Calculated properties

Crystal & Space group & System & Method & Remark & ²⁹Si A-tensor principal component of least magnitude [MHz] & ²⁹Si hyperfine parameter A2 (principal values ordered by magnitude) [MHz] & Silicon-29 hyperfine interaction along the principal axis of strongest coupling [MHz] \\
\hline
diamond cubic Si & Fd-3m & Sc on Si's site, charge 0, spin 1/2, about Cs symmetry, nucleus: Si with 4 Si at 2.35 to 2.36 Å, 3.39 Å from the atom with the most spin, mean of 3 alike & HSE & sensitive to the k-mesh; rough, as it's sensitive to the k-mesh; the isotropic part lacks core polarization & -17.1 & -18.3 & -31.2 \\